Calculations on P on Si's site with added H near the interface of SiO2 on Si0.75Ge0.25(001) strained to Si (3.5 Å into the Si0.75Ge0.25 from interface 1) with DFT-r2SCAN (remark: one site in one model; the passivant doesn't stay bonded at the defect; not checked against measurements) yield a binding energy (positive if bound) relative to interstitial H 8.3 Å into the Si0.75Ge0.25 (Fermi level at the VBM of Si0.75Ge0.25) of 0.16 eV, a binding energy (positive if bound) relative to interstitial H 8.3 Å into the Si0.75Ge0.25 (Fermi level at mid-gap of Si0.75Ge0.25) of 0.65 eV and a binding energy (positive if bound) relative to interstitial H 8.3 Å into the Si0.75Ge0.25 (Fermi level at the CBM of Si0.75Ge0.25) of 0.65 eV.